Calculated properties

rev-vdW-DF2 gives Mo2SeTe3 (P-3m1) (P-3m1 order with 5% unlike pairs) an energy per atom referenced to the P3̄m1-ordered phase with 20% unlike pairs of 0.491 meV atom⁻¹. BLYP gives W₂S₃Se (P6̄m2) (P-6m2 order with 15% unlike pairs) (remark: doubtful: it includes the strain energy of another functional's geometry) an energy per atom referenced to the P3̄m1-ordered phase with 20% unlike pairs of -0.118 meV atom⁻¹.